{"compound": "clean Co(0001)", "system": "N atom (in C2H5N; bonded to 2 C, and to 2 Co of the surface) of the adsorbed product of the step NMe2* → MeN=CH2* + H* (earlier: NMe2 is adsorbed alone), coverage 1.19 per nm²", "method": "PBEsol ΔSCF on r2SCAN+rVV10 geometries", "remark": "not checked against measurements; the product may have lower forms", "core-level N 1s binding-energy shift (relative to N bonded to H and 2 C in gaseous HNMe2, after adding the adsorbate-free surface's work function) [eV]": -1.28}